Calculations on SnB2TiSe6 [R-3] with revTPSS yield a hole mass (harmonic mean over directions) of 0.358 m_e.

With WC, we obtain for InTe [Fm-3m] (+2.4% biaxial strain in the (111) plane) a density of states within about 0.2 eV of the Fermi level of 0.506 states/eV per atom and a mean Fermi velocity of 9.164 10⁵ m/s.